First-principles data

| formula | space group | case | method | remark | result |
|---|---|---|---|---|---|
| reaction ZrF3(NH2)(g) + e⁻ → ZrF2(NH2)⁺(g) + F⁻(g) + e⁻ | - | - | r2SCAN-D4//ωB97X-D3(BJ) | not checked against measurements | thermochemical onset at 0 K 10.40 eV |
| atomic carbon adsorbed as a layer on Rh(111) | - | surface cell area 1.01 nm² | r2SCAN+rVV10//rev-vdW-DF2 | the slab's lower magnetic state isn't used | average formation energy per adsorbate at a coverage of 11.9 nm⁻², relative to gas-phase CH4 and H2 2.59 eV |
| hydroxylated α-Al2O3(0001) slab carrying 15.3 bridging OH groups per square nanometer of surface | - | Al atom (in C4H10AlO; bonded to O and C, and to 2 O of the surface) of the adsorbed product of the step O-H* + AlMe2(OiPr) → O-AlMe(OiPr)* + CH4, coverage 0.73 × 10¹⁴ cm⁻² | PBEsol ΔSCF on r2SCAN+rVV10 geometries | not checked against measurements; the product may have lower forms | Al 2p3/2 core-level shift relative to Al bonded to O and 2 C in gas-phase AlMe2(OiPr) -2.12 eV |
| perovskite SrTiO3:Al,F (1 Al_Ti + 1 F_O per 8 f.u.) | - | lowest-energy config. found, stress = 0, SG P1, pseudocubic a ≤ b ≤ c | PBEsol | not checked against measurements; the cell is polar, so this may be a frozen ferroelectric's response; its symmetry isn't settled; omits the quantum motion that keeps real SrTiO3 non-polar; includes local shifts around the defects | point-charge polarization with formal ionic charges 11.0 μC/cm² |
| GaN (gallium nitride) | - | V_N-Sn_Ga pair, net spin moment: 1 μB for charge +1, 0 μB for charge 0 | r²SCAN | such values missed their lab check | spectral width of the emission at T = 0 K (h⁺ capture, initial q = 0) 0.37 eV |
| one Ar atom on free-standing monolayer h-BN with a single N vacancy | - | the relaxed defect's two sides differ, and one is called the upper | rev-vdW-DF2 on r2SCAN+rVV10 geometries | r2SCAN+rVV10 missed its lab check on the few such cases measured | adsorption energy (in its physisorption well on the upper side, negative if bound) -0.100 eV |
| perovskite SrTiO3 with 1 Ga for Ti and 1 F for O in 8 formula units | - | lowest arrangement found, stress-free, space group Pm | r2SCAN+rVV10 | not checked against measurements; its symmetry isn't settled | average length of the bonds to strontium 2.737 Å; minimum Sr bond distance d_min 2.605 Å; ECoN(Sr) 11.5; maximum Sr displacement from the ideal position 0.08 Å; average length of the bonds to titanium 1.945 Å; minimum Ti bond distance d_min 1.797 Å |
| TiO2/HfO2 superlattice (rutile phase, (100) stacking) | - | 1 and 1 cation planes in turn, stress-free, space group Cmm2, the ideal rutile cell's axes, single domain at 0 K and fixed strain | LDA | the same calculation in r2SCAN+rVV10 missed its lab check; the cell is polar, so this may be a frozen ferroelectric's response; undoped rutile TiO2 comes out much too soft | smallest principal value of the zero-frequency dielectric tensor 33.2; intermediate principal value of the static permittivity tensor 36.4; largest principal static dielectric constant 38.8 |
| low-density amorphous form of SiO2 | - | one Ar atom, at the bottleneck of one simulation cell, within a ring of 8 Si and 8 O, centered 2.74 Å from the nearest atom of the unperturbed glass, shortest contact Ar···O 2.90 Å | rev-vdW-DF2 on r2SCAN+rVV10 geometries | not checked against measurements; the glass is a bond-switching model | activation energy of permeability (peak of the lowest-barrier path across the glass, gas-phase reference) 0.10 eV; diffusion barrier (highest point on the lowest-barrier path through the glass, relative to the lowest-energy site) 0.35 eV |
| PdYGe | #44 | r2SCAN-relaxed structure, a < c < b | r2SCAN+SOC | - | specific Sharvin conductance, (001) plane 0.209 ×10¹⁵ S/m²; specific Sharvin conductance, (100) plane 0.419 ×10¹⁵ S/m²; specific Sharvin conductance, (010) plane 0.197 ×10¹⁵ S/m²; specific Sharvin conductance, (110) plane 0.413 ×10¹⁵ S/m²; specific Sharvin conductance, (101) plane 0.380 ×10¹⁵ S/m²; specific Sharvin conductance, (011) plane 0.212 ×10¹⁵ S/m² |
| an O vacancy holding one H in amorphous InGaZnO4 | - | charge -1, with H bonded to Zn at 1.62 Å, In at 1.91 Å, and 2.45 Å from the nearest O | r²SCAN | a learned potential made the glass; this method's wavenumbers just missed their lab check | highest harmonic wavenumber of H 1751 1/cm; Bader charge on H -0.41 e |
| Al(CH3)3Br adsorbed on the Mo (111) facet | - | - | rev-vdW-DF2 | this method missed its lab check; some starts fell apart, so it may be short-lived | formation energy relative to Al(s), HBr(g), CH4(g) and H2(g) -1.42 eV |
| surface reaction WF6_ads + Si_ads → WF5_ads + SiF_ads on Si-terminated tetragonal WSi2(112) | - | - | harmonic transition-state theory on RPBE//rev-vdW-DF2 | the surface itself rearranges; DFT didn't follow the whole path | log10 of the reverse rate constant in s⁻¹ at 300 °C, per site at unit coverages 1.2 |
| clean Ru(0001) | - | reaction Ru(cymene)(chd) → Ru(cymene)* + chd* (Ru(cymene)(chd) = (1,3-cyclohexadiene)(p-cymene)ruthenium) at a full inhibitor layer of butanethiol (bound by BuSH → C4H9S* + ½ H2; 5.7 per nm²), less one molecule per cell,, 1.57 nm² supercell | r2SCAN+rVV10 | not checked against measurements; from a constrained structure, not a true saddle | transition-state energy relative to the separated reactants 5.30 eV; activation barrier from the adsorbed state 6.09 eV; inhibitor-induced shift in transition-state energy (inhibited minus uninhibited surface, each at its best site) 8.11 eV |
| non-crystalline In2O3 | - | In atom (bonded to 6 O; 3.88 Å from the defect) at interstitial H (charge +1; as a hydroxyl; nearest metals In at 2.5 Å, In at 2.6 Å, In at 2.9 Å, In at 3.1 Å and In at 3.3 Å) | r²SCAN | not checked against measurements; a learned potential made the glass; the structure isn't a minimum in HSE06; without the cell's charged background, about 0.2 eV higher per unit of positive charge; with the core hole its sign may differ | initial-state chemical shift of the In 1s binding energy from its mean in the defect-free film 0.09 eV; initial-state contribution to the In 1s binding energy shift, referenced to the same atom with no defect present 0.07 eV |
| interstitial H in amorphous In-Ga-Zn oxide (In:Ga:Zn = 1:4:1) | - | mean over sites, Fermi level at the conduction band minimum, against ½H2 | r²SCAN | a learned potential made the glass; not checked against measurements; some of its traps are shallow in r2SCAN, and may ionise in a larger cell | formation energy in charge state -1 0.63 eV |
| OH-terminated amorphous HfO2 (6.7 OH nm⁻²) | - | hexanethiol adsorbed, 1.19 nm² supercell | r2SCAN+rVV10 | one patch of a glass that a learned potential made | dipole moment change per cell upon adsorption (positive end outward = positive) 0.06 e Å; ΔE_ZPE of adsorption 0.04 eV; harmonic ΔS of adsorption at 250 °C and 1 bar -192 J/(mol K) |
| clean Ag(111) | - | ordered monolayer of the thiol C2H6S (R-SH → RS* + ½ H2, R = ethyl) | optB88-vdW on rev-vdW-DF2 geometries | not checked against measurements; without the metal adatoms that real thiolates bind; a small difference, which magnifies errors | differential reaction energy per molecule from 3.97 to 4.63 molecules/nm² (negative = favorable) -1.0 eV; differential reaction energy per molecule from 4.63 to 5.56 molecules/nm² (negative = favorable) -0.3 eV |
| a shorted capacitor of polar (Pca21) Hf0.5Zr0.5O2 (001) between Zr-ended ZrN(111) electrodes | - | 8 cation planes thick, ordered alloy, rock-salt ZrN strained to fit the film, abrupt single-domain model, polarization counted from cubic fluorite | r2SCAN+rVV10 | this method missed its lab check; the electrode is strained by up to 6.7%; a band edge is near the Fermi level in r2SCAN+rVV10, so carriers may spill into the film; includes any change in the interface's bonding | change in electron Schottky barrier height on polarization reversal (P away from minus toward the electrode) 0.69 eV; ΔφBn on switching P from pointing toward the electrode to pointing away from it, scaled to the thick-film limit 0.84 eV; effective screening length of the electrodes 0.068 Å |
| fcc Ir(111) / one sheet of graphene / fcc Ir(111) junction | - | listed from the bottom up, matched at 13:16:13 surface cells, strained by up to 0.2%, each crystal's close-packed rows turned from the last one's by 14° then 14°, the two leads aligned, taking the sheet's zigzag rows | LAK + Landauer transport | the same calculation in r2SCAN missed its lab check on sharp joins of pure metals; an idealized interface; a layer is distorted or partly rebuilt; a lower structure may exist | area-normalized resistance 2.60 fΩ m²; average electron reflection coefficient 82.9 %; area-normalized Landauer conductance 0.3191 ×10¹⁵ S/m² |
| gas-phase dissociative ionization e⁻ + SiMe3(OMe) → SiMe2(OMe) + CH3⁺ + 2 e⁻ | - | - | PBE0-D3(BJ)//ωB97X-D3(BJ) | not checked against measurements | thermochemical onset at 0 K 13.82 eV |
| Ca/O co-substituted wurtzite Al0.67Sc0.33N (2.08% of cation sites Ca, 2.08% of anion sites O) | - | zero external stress, random alloy modelled by one Al31Sc16CaN47O SQS, no domain walls | r²SCAN | not checked against measurements | piezoelectric tensor component e33 2.58 C/m2; piezoelectric tensor component e31 -0.72 C/m2; piezoelectric tensor component e15 -0.24 C/m2; e31,f -2.42 C/m2 |
| the reaction Al(CH3CH(CH2)CH3)2Cl* → Al(CH3CH(CH2)CH3)2* + Cl* on Al-terminated Al3Ta(110) | - | - | RPBE//rev-vdW-DF2 | a pose with a barely broken bond is lower | ETS − EIS, with the adsorbed reactant as initial state 0.32 eV |
| gas-phase reaction CH3NHCH2CH2N(CH3)CH3 → CH3N(CH2)CH3 + CH3NHCH2 | - | - | PBE0-D3(BJ) | not checked against measurements | enthalpy change for the reaction at 298 K 282.2 kJ mol⁻¹; ΔS at 298 K and 1 bar 199 J/(mol K) |
| Σ37 (743)[-111] symmetric tilt grain boundary in CsCl-type RuAl | - | - | LAK + Landauer transport | the same calculation in r2SCAN missed its lab check on pure metals' clean boundaries; may depend on the cell's size | area-normalized resistance 0.815 fΩ m²; average electron reflection coefficient 52.7 %; area-normalized Landauer conductance 0.6463 ×10¹⁵ S/m² |
| gaseous Zr(NH2)4 | - | - | PBE0-D3(BJ) | - | dipole moment 0.01 D; HOMO energy, E_HOMO -6.79 eV; theoretical HOMO–LUMO gap 6.34 eV; vibrational zero-point energy 255.5 kJ mol⁻¹; standard molar entropy at 298 K 406 J/(mol K); harmonic IR peak position of the most intense band 624 1/cm |
| gaseous FeF(CO)2 | - | name: dicarbonylfluoroiron | ωB97M-V//ωB97X-D3(BJ) | a ground state's spin is unsure | electronic energy of the doublet relative to the quartet 0.28 eV |
| the Σ9 (221)[1-10] symmetric tilt grain boundary in fcc Ir | - | - | r²SCAN | - | distance from the centre of the largest interstitial void to the nearest atomic nucleus 2.12 Å |
| amorphous 1:1:4 indium-gallium-zinc oxide | - | O atom (bonded to 1 In and 3 Zn; 3.68 Å from the defect) at an O vacancy holding one H (charge -1; as H on metal; the missing O was bonded to 2 Ga and 1 Zn; nearest metals Ga at 1.8 Å, Zn at 1.9 Å, Ga at 2.7 Å, Ga at 3.1 Å and Ga at 3.4 Å) | HSE06 on r2SCAN geometries | such values missed their lab check; a learned potential made the glass; it may ionize in a larger cell; metals trap two of the electrons, and in HSE06 such forms are almost never as stable as charge +1 | C_Q(¹⁷O) 3.46 MHz |
| 4H-SiC | P63mc | B on C's site next to interstitial C, 4H polytype, charge 0, spin 1/2, on the quasi-cubic site of C, about Cs symmetry, nucleus: C with 4 Si at 1.88 to 1.91 Å, 2.99 Å from the atom with the most spin | HSE06 | this charge is never the stable one | ¹³C isotropic hyperfine parameter a_iso 12.0 MHz; b(¹³C) (where A∥ = a + 2b) 1.06 MHz; Voronoi spin population of the atom 0.009 electrons; Ns↑ − Ns↓ in the atom's PAW sphere 0.002 electrons; Np↑ − Np↓ in the atom's PAW sphere 0.002 electrons |
| gaseous BMe2(O2CH) | - | name: (formato)dimethylborane | binary-encounter-Bethe (BEB) theory on Hartree-Fock orbitals with an ωB97M-V threshold | not checked against measurements | Maxwellian-averaged ionization rate coefficient at an electron temperature of 2 eV 1.1e-16 m³/s; Maxwellian-averaged ionization rate coefficient at an electron temperature of 3 eV 1.3e-15 m³/s; Maxwellian-averaged ionization rate coefficient at an electron temperature of 5 eV 1.1e-14 m³/s; Maxwellian-averaged ionization rate coefficient at an electron temperature of 10 eV 6.6e-14 m³/s |
| random hcp Ru0.667Rh0.333 alloy | - | - | r²SCAN | - | cell length a 2.706 Å; lattice constant c 4.280 Å; mean Rh-Rh bond length 2.691 Å; mean d(Rh-Ru) 2.683 Å; mean Ru-Ru bond length 2.669 Å |